Calculated properties

harmonic transition-state theory on optB88-vdW//rev-vdW-DF2 predicts that the reaction (CH3)3CNH2* → CH3C(CH2)(CH3)NH2* + H* on Ru(0001) precovered with 3.1 Me-amd per nm² (1.59 nm² cell, Me-amd: N,N'-dimethylacetamidinate) (remark: the same calculation in rev-vdW-DF2 missed its lab check on clean surfaces' barriers; may be too fast, as any rise to the separated fragments isn't counted) has a log10 of the forward rate coefficient in s⁻¹ at 200 °C of -1.8, a log10 of the forward rate coefficient in s⁻¹ at 300 °C of 0.3, a log10 of the forward rate coefficient in s⁻¹ at 400 °C of 1.8 and a log10 of the reactive sticking probability at 300 °C, assuming no blocking by the layer of -11.5.
PBEsol gives the polar Pca2₁ phase of ZrO$_{2}$ with 6.25 cat.% La and compensating vacancies on 1.56% of O sites ((001) epitaxial film, biaxial strain of 0%, alloy modelled by one Zr$_{30}$La$_{2}$O$_{63}$ SQS, spatially uniform switching by oxygen transit through the metal planes, via Pbcm) (remark: not checked against measurements) a polarization switching barrier of 129.1 meV per formula unit, an energy of the polarization-reversed state with respect to the starting state, for a fixed dopant arrangement of 4.5 meV per formula unit and a P$_{sp}$ (half the switching charge along c) of 65.9 μC/cm².
HSE06 predicts that near-interfacial F_i defect in an a-Al$_{2}$O$_{3}$/a-InGaZnO$_{4}$ stack (6.3 Å into the amorphous InGaZnO4 from interface 2, bonded to 2 In at charge +1, bonded to 2 In + 1 Zn at charge -1, Fermi level at the VBM of amorphous InGaZnO4, against F2 molecules) (remark: one site in one model; not checked against measurements) has a ΔH$_{f}$ (q = +1) of -2.85 eV and a ΔH$_{f}$ (q = 0) of -0.88 eV.
HSE06 on r²SCAN geometries gives an O atom (bonded to 3 Ga; 2.69 Å from the defect) at an O vacancy with one H 3.4 Å away (charge -1; as H on metal; the missing O was bonded to 2 Ga and 2 Zn; the metals nearest to the vacant site are Zn at 1.3 Å, Zn at 1.6 Å, Ga at 2.3 Å, In at 2.8 Å and Ga at 3.2 Å) in InGaZnO$_{4}$ quenched into the amorphous state at 3 K ps⁻¹ (remark: such values missed their lab check; a learned potential made the glass; it may ionize in a larger cell; metals trap two of the electrons, and in HSE06 such forms are almost never as stable as charge +1) a C_Q(¹⁷O) of 6.11 MHz.
HSE06 gives Mn$_{\mathrm{In}}$ in In1 P1 (overall spin moment 4 μB when the defect charge is 0, 5 μB when it is -1) (remark: depends on the cell's size; such energies were too low in their lab check) a classical (Franck-Condon) emission energy for radiative electron capture at charge 0 of 1.13 eV, a vertical photoionisation energy for electron release from charge state -1 of 1.25 eV, a vertical emission energy for recombination of a valence band hole with the defect in charge state -1 of 0.10 eV and a vertical hole photoionization energy of the defect in charge state 0 of 0.22 eV.
LDA gives Al,H-codoped monoclinic HfO$_{2}$ (P21/c) with Al on 3.12% of cation sites and H on 1.56% of anion sites (fully relaxed Hf$_{31}$AlO$_{63}$H supercell, one special quasi-random structure) (remark: not checked against measurements) a tr(ε$_{∞}$)/3 of 4.94.
r²SCAN with HSE06 band edges + a polaron self-interaction correction gives Li$_{\mathrm{i}}$ in Hf1 O4 Zr1 [Cmmm, #65] (remark: the carriers may be the host's own; a lower state may be missing; such peaks were too low in GaN) a luminescence peak if a centre of charge 0 captures a hole radiatively of 3.90 eV.
r²SCAN-D4/SMD//B3LYP-D4 gives the splitting of the Zr–N bond of Zr(OH)$_{3}$-NH$_{2}$ (a molecular model of the oxidised surface of zirconium nitride) on reaction with HCl in water (1 M pre-complexed etchant, +3 explicit H2O, new metal-ligand bond forms first) (remark: this method missed its lab check; includes the metal's uptake of water; the metal may hold too few waters) a G(TS2) − G(separated reactants), Zr–O forming, Zr–N breaking, 25 °C of -81.1 kJ/mol.
harmonic transition-state theory on RPBE//rev-vdW-DF2 predicts that the reaction Si2H6* → SiH3SiH2* + H* on Si-terminated Mo3Si(110) precovered with 3.7 N(CH3)2 per nm² (1.35 nm² cell) (remark: the layer rearranges into a higher form than its reference, and a lower one may exist; an adsorbate has partly split; the saddle has no imaginary mode on a rigid slab; the search may have missed a lower arrangement of the layer) has a log10 of the reverse rate constant in s⁻¹ at 300 °C, per site at unit coverages of 9.4.
harmonic transition-state theory on RPBE//rev-vdW-DF2 predicts that the reaction MoF$_{6}$* + Si* → MoF$_{5}$* + SiF* on Mo(321) precovered with 5.4 Si per nm² (periodic surface cell of 1.11 square nanometres) (remark: the barrier may be too low, as DFT didn't follow the whole path; DFT didn't follow the whole path; may be too fast, as any rise to the separated fragments isn't counted) has a log10 k$_{fwd}$ (s⁻¹ per site, unit coverages) at 200 °C of 6.8, a log10 k$_{fwd}$ (s⁻¹ per site, unit coverages) at 300 °C of 7.9 and a log10 k$_{fwd}$ (s⁻¹ per site, unit coverages) at 400 °C of 8.6.
r²SCAN predicts that interstitial hydrogen in amorphous indium tungsten zinc oxide (In:W:Zn = 3:1:2) (q = -1, H–In = 1.73 Å, nearest O at 2.46 Å from H) (remark: a learned potential made the glass; this method's wavenumbers just missed their lab check) has a frequency of the highest harmonic H mode of 1796 cm^-1 and a H Bader charge of -0.39 e.
ωB97M-V/SMD//B3LYP-D4 gives the reaction in which H$_{2}$O$_{2}$ in water oxidizes the silicon–germanium bond of the SiGe model cluster SiH$_{2}$(GeH$_{3}$)-GeH$_{3}$ (concerted oxidation pathway, an alternative to the lowest one located, 6 additional explicit waters, etchant concentration 1 mol/L) (remark: this method missed its lab check; a structure keeps a stray imaginary mode; ωB97M-V's barriers for Ge and SiGe are far above those from measured etch rates) a ΔG‡ at 25 °C (maximum rise in G from the reactants or any prior minimum) of 132.3 kJ/mol.
r²SCAN+rVV10 predicts that a surface N atom (bonded to 5 Ti, and to Zr of the adsorbate; 0.1 Å above the adsorbate-free surface's top heavy atom) beside the adsorbed product of the step Zr(NMe2)4 → Zr(NMe2)3* + NMe2* on pristine TiN (100) facet (coverage 0.86 × 10¹⁴ cm⁻²) (remark: the program warned about the relaxation's electronic state; the product may have lower forms) has a min. N-Ti bond distance of 2.10 Å, a maximum N–Ti bond length of 2.22 Å and a N(surface)-Zr(adsorbate) bond distance of 2.12 Å.
RPBE//rev-vdW-DF2 predicts that the POF$_{3}$ adsorbate on Rh(100) (remark: the same calculation in rev-vdW-DF2 missed its lab check) has an adsorption energy E$_{ads}$ (negative = bound) of 0.20 eV and an E$_{f}$ (vs. H$_{2}$O(g), PH$_{3}$(g), HF(g), H$_{2}$(g)) of -1.02 eV.
r²SCAN ΔSCF on r²SCAN+rVV10 geometries gives a C atom (in C4H10AlO; bonded to H, O and 2 C) of the adsorbed product of the step O-H* + AlMe2(OiPr) → O-AlMe(OiPr)* + CH4 on hydroxylated wurtzite ZnO(10-10) slab with surface densities of 3.0 terminal OH, 3.0 bridging OH and 3.0 H$_{2}$O per nm² (coverage 0.75 × 10¹⁴ cm⁻²) (remark: not checked against measurements; the product may have lower forms) a C 1s core-level shift (CLS) referenced to the C atom with H, O and 2 C neighbors in gas-phase Al(CH3)2(OiPr) of -0.95 eV, an initial-state part of the C 1s shift (relative to C bonded to H, O and 2 C in gaseous AlMe2(OiPr)) of 0.14 eV and a final-state (screening) contribution to the C 1s core-level binding-energy shift relative to C bonded to H, O and 2 C in gaseous AlMe2(OiPr) of -1.09 eV.
LAK on r²SCAN geometries predicts that a Zn atom (bonded to 4 O and 1 H; to 4 O without the defect; 1.80 Å from the defect) at an O vacancy with one H 2.5 Å away (charge -1; as H on metal; the missing O was bonded to 1 Ga and 2 Zn; the metals nearest to the vacant site are Zn at 1.3 Å, Ga at 1.7 Å, Ga at 2.8 Å, Zn at 2.9 Å and Zn at 3.4 Å) in amorphous phase of In-Ga-Zn-O with 1:3:6 cation stoichiometry (remark: such values missed their lab check; a learned potential made the glass; metals trap two of the electrons, and in HSE06 such forms are almost never as stable as charge +1) has a C_Q(⁶⁷Zn) of -8.5 MHz.
ωB97M-V/SMD//B3LYP-D4 predicts that the aqueous cleavage of the Ge-Ge bond of Ge(OH)F2-GeH3 (a cluster model of germanium) by F⁻ (3 further explicit waters, etchant at 1 mol/L, associative path) (remark: this method missed its lab check) has a ΔG$_{RC}$ relative to isolated reactants (T = 25 °C) of 29.4 kJ/mol, a Gibbs energy of the first transition state relative to the separated reactants (Ge-F forms and Ge-O forms, 25 °C) of 87.6 kJ/mol, a Gibbs energy change from the separated reactants to the first intermediate (adduct) at 25 °C of 35.1 kJ/mol, a ΔG‡ of TS2 (Ge–Ge scission, 25 °C) measured from the separated reactants of 139.5 kJ/mol, a G(INT2) − G(separated reactants) at 25 °C (bond broken, new group on the center) of 121.2 kJ/mol and a ΔG(TS3, 2 H transfers) vs. separated reactants at 25 °C of 123.5 kJ/mol.
RPBE on r²SCAN+rVV10 geometries predicts that a short-circuited Pt(110)/HfO$_{2}$(001)/Pt(110) capacitor with a polar Pca2_1 film (8 cation planes thick, fcc Pt strained to fit the film, abrupt single-domain model, polarization counted from cubic fluorite, polarized from bottom to top, with one O moved from the film's outermost layer into the electrode at the top interface, one per 79 Å², neutral cell) (remark: the same calculation in r2SCAN+rVV10 missed its lab check; the electrode is strained by up to 6.2%; an electrode reconstructed; the defect may be spread over several sites) has an energy cost of moving the O atom from the film into the electrode of 3.72 eV.
r²SCAN gives the (11-20) surface of SiC [P63mc] (4H polytype, 15.4 Å slab, relaxed in the 1×1 cell, cut between atomic planes 1.54 Å apart, with Si and C outermost on both sides, for the Si atom 0.28 Å below the outermost atom) a vertical shift from the bulk lattice site (positive towards the vacuum) of -0.25 Å, an in-plane shift Δr$_{∥}$ from the bulk lattice site of 0.21 Å, a Bader charge of 2.61 e and a minimum Si-C distance of 1.748 Å.
CCSD(T)//ωB97X-D3(BJ) predicts that the gas-phase dissociation FeCp2 → FeCp + Cp (remark: not checked against measurements; some of this molecule's thresholds have a large triples correction; a ground state's spin is unsure) has an energy required to break the bond at T = 0 K of 4.97 eV.
PBEsol ΔSCF on r²SCAN+rVV10 geometries gives a C atom (bonded to H and 2 C) of intact adsorbed 2,2,6,6-tetramethyl-3,5-heptanedione (enol) on bare Cu(111) (coverage 0.67 per nm²) (remark: its lab check passed, but had no case like this) a binding energy of the C 1s photoemission line (zero at the Fermi level, calibrated using one measured line) of 284.29 eV.
PBE0-D3(BJ)/SMD//B3LYP-D4 predicts that In(OH)$_{2}$(H$_{2}$O)–AsH$_{2}$ + H2O (aqueous In–As cleavage, InAs cluster model) (hydrolysis pathway, in pure water, 3 extra water molecules treated explicitly) (remark: this method missed its lab check; includes the metal's uptake of water; the metal may hold too few waters) has a ΔG$_{RC}$ relative to isolated reactants (T = 25 °C) of -9.8 kJ/mol.
harmonic transition-state theory on r²SCAN+rVV10//rev-vdW-DF2 gives the surface reaction SiH$_{3}$Cl* → SiH$_{2}$Cl* + H* on silicon-terminated CoSi$_{2}$(111) precovered with 0.7 iPr-dad/nm² (1.49 nm² cell, iPr-dad: 1,4-diisopropyl-1,4-diazabutadiene) (remark: the same calculation in rev-vdW-DF2 missed its lab check on clean surfaces' barriers; the saddle is mainly another motion than the bond's breaking; DFT didn't follow the whole path) a log10 of the forward rate coefficient in s⁻¹ at 200 °C of 9.8, a log10 of the forward rate coefficient in s⁻¹ at 300 °C of 10.1, a log10 of the forward rate coefficient in s⁻¹ at 400 °C of 10.4, a log10 of the reverse rate constant in s⁻¹ at 300 °C, per site at unit coverages of -1.3 and a log10 of the reactive sticking probability at 300 °C, assuming no blocking by the layer of -1.8.
r²SCAN+rVV10 predicts that strontium and hafnium co-doped zinc blende GaN, 16.7 at.% Sr and 16.7 at.% Hf on the cation sublattice (fully relaxed Ga$_{32}$Sr$_{8}$Hf$_{8}$N$_{48}$ supercell, one special quasi-random structure) (remark: not checked against measurements) has a cell length a of 4.729 Å.
r²SCAN+rVV10 gives the band of the skeletal bend at CH bonded to two C and Ru (the lower in wavenumber of 2 such; 3 modes per cell) at the reacting site after the step Ru(EtCp)2 → C14H17Ru* + H* (Ru(EtCp)2 dissociates at a C-H bond of an ethyl's CH3) on bare (111)-oriented Ir (slab model with a cell area of 1.0 nm²) (remark: such values missed their lab check in r2SCAN+rVV10; the product may have lower forms) a harmonic wave number of the lowest-energy mode in the band of 587 cm^-1 and a harmonic vibrational frequency of the band's highest mode of 611 cm^-1.
r²SCAN gives germanium-doped cubic BN (space group F-43m), 1.56% N-site substitution, 1.3×10²¹ cm⁻³ (periodically repeated neutral impurity with 3m point symmetry, at the pure host's r2SCAN lattice constants, SOC not included) (remark: not checked against measurements; another form is close in energy, and other methods may prefer it) a normalized valence-band group velocity (to the undoped band), corrected for dopant-superlattice folding, at the one-hole-per-dopant level of 0.85, a Bloch character retained by the unfolded valence band at the energy to which one hole per dopant would empty it of 83 %, a fraction of valence-band states on Ge at the Fermi energy set by one hole per dopant of 1.1 % and a replaced-atom fraction of the undoped host valence band at the level that one hole per dopant would reach of 1.3 %.
HISS gives V$_{\mathrm{Ga}}$–Cd$_{\mathrm{Ga}}$ in Ga1 N1 (N↑ − N↓ equivalent to 2 μB at q = 0 and 3 μB at q = -1, higher-lying local minimum at q = 0) (remark: the same atoms are lower as another defect; may be a broken-symmetry spin state; the spin is unsure; the carrier's state changes on the way, so the curve is extrapolated; the carrier changes its orbital on the way; from an extrapolated curve; such barriers missed their lab check, and real ones can be far lower) a classical electron capture barrier at charge 0 from the configuration coordinate diagram of 1.29 eV.
r²SCAN with HSE06 band edges predicts that substitutional Mn on the Y site in Al3N4Y [Cm] (alloy with ordered site occupancies, growth conditions best suited to forming the defect, μ_Mn − μ_Mn(elemental) = -0.43 eV, μ_Y − μ_Y(elemental) = -2.89 eV) (remark: the host itself is unstable; the chemical potentials are unsure; the defect may not keep this charge in a larger cell; not checked against measurements) has a formation energy at the VBM for charge state +3 of -3.19 eV.
r²SCAN+rVV10 gives Mo(CO)6 adsorbed on bare Si0.5Ge0.5(100), with buckled dimers (p(2×2)) (coverage 0.82 per nm², intact) (remark: one random arrangement of the alloy; at best metastable, as a reacted form is lower in r2SCAN+rVV10) a shortest nonbonded distance from O of the adsorbed species to Si of the substrate surface of 3.21 Å.
optB88-vdW//rev-vdW-DF2 gives the surface reaction Nb(CH$_{3}$)$_{3}$Cl$_{2}$* → Nb(CH$_{2}$)(CH$_{3}$)$_{2}$Cl$_{2}$* + H* on silicon-terminated NbSi$_{2}$(10-12) precovered with 6.5 CH$_{3}$/nm² (periodic surface cell of 1.53 square nanometres) (remark: the same calculation in rev-vdW-DF2 missed its lab check on clean surfaces' barriers; the barrier may be far too high, as the path may not begin at the reactant's lowest pose; the saddle has no imaginary mode on a rigid slab; the surface itself rearranges; the layer rearranges into a higher form than its reference, and a lower one may exist; may include a further rebuilding of the surface) a transition-state level on the energy profile, with the gas-phase reactant as zero of 0.47 eV.
LAK on r²SCAN geometries predicts that an O atom (bonded to 1 In and 2 Ga; 2.98 Å from the defect) at an O vacancy holding one H (charge +1; as H on metal; the missing O was bonded to 1 In, 1 Ga and 1 Zn; nearest metals Ga at 1.9 Å, In at 2.2 Å, Zn at 2.2 Å, Ga at 3.4 Å and Ga at 3.6 Å) in amorphous phase of In-Ga-Zn-O with 1:4:1 cation stoichiometry (remark: such values missed their lab check; a learned potential made the glass) has a C_Q(¹⁷O) of 5.03 MHz.
r²SCAN+rVV10 predicts that a freestanding (110)-oriented film of TiO$_{2}$ in the α-PbO$_{2}$ structure (Pbcn, 4 cation layers thick) (indexed with a = 4.5 Å, b = 5.5 Å, c = 4.9 Å, coverage of 2 H$_{2}$O per 35 Å² on each surface) (remark: not checked against measurements; sensitive to the arrangement of H; the k-mesh can miss a band edge) has a mean electron affinity χ of the two faces, referenced to the bulk conduction band minimum of 4.78 eV.